Computed values

## (110) 3C-carborundum surface (F-43m, cubic), slab: large
the study of adsorption in HSE06+D4 (starting from r²SCAN's structures) results
remark: at this coverage
HSE06-D4 Ead of H: -1.10 eV

## PdCu47Ge6 (palladium copper germanide) (P-6, hexagonal), (0001) slab
the study of adsorption in HSE06+D4 (starting from r²SCAN's structures) results
HSE06-D4 Ead of H: -0.38 eV
adsorption energy E_ads of CO calculated using HSE06 with the D4 dispersion correction: -0.90 eV
difference in adsorption energies (H minus CO) at the HSE06-D4 level: 0.53 eV

## (11-20) intermetallic TiNi3Al2 surface (P-3m1, trigonal)
the study of adsorption in HSE06+D4 (starting from r²SCAN's structures) results
HSE06-D4 Ead of H: -0.73 eV
HSE06-D4 Ead of N: -1.33 eV
E_ads(H) − E_ads(N) (HSE06+D4): 0.60 eV

## (001) intermetallic Zr3In surface (Pmma, orthorhombic)
the study of adsorption in HSE06+D4 (starting from r²SCAN's structures) results
HSE06-D4 Ead of H: -0.37 eV

## KPtVO4 (potassium platinum vanadium oxide) (C2/m, monoclinic), (001) slab, slab: large
the study of adsorption in HSE06+D4 (starting from r²SCAN+rVV10's structures) results
HSE06-D4 Ead of H: 0.16 eV

## (001) Pt4SiAs5Se2 surface (P2_1, monoclinic)
the study of adsorption in HSE06+D4 (starting from r²SCAN's structures) results
HSE06-D4 Ead of H: -0.66 eV
HSE06-D4 Ead of S: 0.07 eV
E_ads(H) − E_ads(S) (HSE06+D4): -0.74 eV

## CaAl2C2 (P-3m1), (01-11) surface, slab: large
the study of adsorption in HSE06+D4 (starting from r²SCAN's structures) results
HSE06-D4 Ead of H: -0.10 eV

## NbV7F16 (Immm), (010) surface, slab: large
the study of adsorption in HSE06+D4 (starting from r²SCAN's structures) results
HSE06-D4 Ead of H: -0.58 eV

## Zr4GaSi7 (zirconium gallium silicide) (Imm2, orthorhombic), (101) slab
the study of adsorption in HSE06+D4 (starting from r²SCAN's structures) results
remark: on one of two sides that nearly tie
HSE06-D4 Ead of H: -0.82 eV
E_ads(H) − E_ads(N) (HSE06+D4): 0.47 eV

## YBiS3 (yttrium bismuth sulfide) (Pnma, orthorhombic), (100) slab, slab: large
the study of adsorption in HSE06+D4 (starting from r²SCAN+rVV10's structures) results
HSE06-D4 Ead of H: 0.10 eV

## TiRuCl6 (titanium ruthenium chloride) (Fdd2, orthorhombic), (110) slab
the study of adsorption in HSE06+D4 (starting from r²SCAN's structures) results
HSE06-D4 Ead of H: -0.59 eV
adsorption energy E_ads of CO calculated using HSE06 with the D4 dispersion correction: -2.46 eV
difference in adsorption energies (H minus CO) at the HSE06-D4 level: 1.86 eV

## Zr2TaCN2 (I4/mmm), (001) surface
the study of adsorption in HSE06+D4 (starting from r²SCAN's structures) results
HSE06-D4 Ead of H: -0.01 eV

## ScRhTe (scandium rhodium telluride) (F-43m, cubic), (110) slab
the study of adsorption in HSE06+D4 (starting from r²SCAN+rVV10's structures) results
remark: at this coverage
HSE06-D4 Ead of H: -0.44 eV

## ScHf5C6 (scandium hafnium carbide) (C2/m, monoclinic), (131) slab
the study of adsorption in HSE06+D4 (starting from r²SCAN's structures) results
HSE06-D4 Ead of H: -1.36 eV

## Mg3ZnO4 (Pm-3m), (110) surface
the study of adsorption in HSE06+D4 (starting from r²SCAN's structures) results
remark: at this coverage
HSE06-D4 Ead of H: 0.91 eV

## ScNb3C4 (Cmmm), (201) surface
the study of adsorption in HSE06+D4 (starting from r²SCAN's structures) results
HSE06-D4 Ead of H: -0.45 eV

## Ga2AlIrO6 (gallium aluminum iridium oxide) (P2_1/m, monoclinic), (100) slab
the study of adsorption in HSE06+D4 (starting from r²SCAN's structures) results
remark: at this coverage
HSE06-D4 Ead of H: 1.72 eV

## Ga2TaSbO8 (P2/c), (110) surface
the study of adsorption in HSE06+D4 (starting from r²SCAN's structures) results
HSE06-D4 Ead of H: -1.48 eV

## PdSn2 (Cmce), (100) surface
the study of adsorption in HSE06+D4 (starting from r²SCAN's structures) results
HSE06-D4 Ead of H: 0.13 eV
adsorption energy E_ads of CO calculated using HSE06 with the D4 dispersion correction: -0.97 eV
difference in adsorption energies (H minus CO) at the HSE06-D4 level: 1.10 eV

## (100) CdIn2GeP4 surface (I-4, tetragonal)
the study of adsorption in HSE06+D4 (starting from r²SCAN+rVV10's structures) results
HSE06-D4 Ead of H: -0.61 eV

## (100) Ti2CO surface (I4_1/amd, tetragonal)
the study of adsorption in HSE06+D4 (starting from r²SCAN's structures) results
HSE06-D4 Ead of H: -0.19 eV

## Bi3ScS6 (bismuth scandium sulfide) (P2_1/c, monoclinic), (010) slab, slab: large
the study of adsorption in HSE06+D4 (starting from r²SCAN+rVV10's structures) results
HSE06-D4 Ead of H: 0.21 eV

## W5ReSi12 (tungsten rhenium silicide) (Cmme, orthorhombic), (001) slab
the study of adsorption in HSE06+D4 (starting from r²SCAN's structures) results
HSE06-D4 Ead of H: -0.84 eV
HSE06-D4 Ead of Cl: -1.02 eV
E_ads(H) − E_ads(Cl) (HSE06+D4): 0.18 eV

## (10-10) intermetallic NiSn surface (P6_3/mmc, hexagonal)
the study of adsorption in HSE06+D4 (starting from r²SCAN's structures) results
HSE06-D4 Ead of H: -0.61 eV